Calculated properties

With HSE06 on r²SCAN geometries, we obtain for BP (F-43m) with O on 3.12% of the P sites (1.3×10²¹ cm⁻³) (periodic array of neutral dopants, at the undoped r2SCAN lattice, site symmetry 3m, no spin-orbit coupling) (remark: not checked against measurements) a mag. moment/dopant of 1 Bohr magnetons, a μ(O) of 0.03 Bohr magnetons and a magnetic moment on the ligands of O of 0.31 Bohr magnetons.

With HSE06 on r²SCAN geometries, we obtain for Zn2SnO4 (P4122) doped to 1.5×10²¹ cm⁻³ with Mo on the Zn sublattice (6.25% of sites) (periodically repeated neutral dopants, site with 6 O neighbors, r2SCAN lattice constants of the pristine host, no SOC) (remark: not checked against measurements; unreliable, as the coarse k-mesh may polarize the carriers falsely) a mag. moment/dopant of 3.24 Bohr magnetons, a μ(Mo) of 2.54 Bohr magnetons and a magnetic moment on the ligands of Mo of 0.11 Bohr magnetons.

Calculations on diamond:N (Fd-3m host, 3.12% N occupancy of the C sites, 5.5×10²¹ dopants per cm³) (neutral dopants in a periodic supercell, lattice constants fixed at the undoped r2SCAN values, 3m site symmetry, without SOC) with DFT (r2SCAN) (remark: not checked against measurements) yield a mag. moment/dopant of 1 Bohr magnetons, a μ(N) of 0.18 Bohr magnetons and a magnetic moment on the ligands of N of 0.41 Bohr magnetons.

Calculations on MgZnO2 (Pmc21) with Ce on 6.25% of the Mg sites (1.3×10²¹ cm⁻³) (ordered alloy, periodic array of neutral dopants, at the undoped r2SCAN lattice, no spin-orbit coupling) with HSE06 on r²SCAN geometries (remark: not checked against measurements; unreliable, as the coarse k-mesh may polarize the carriers falsely) yield a mag. moment/dopant of 1.04 Bohr magnetons, a μ(Ce) of 0.93 Bohr magnetons and a magnetic moment on the ligands of Ce of -0.03 Bohr magnetons.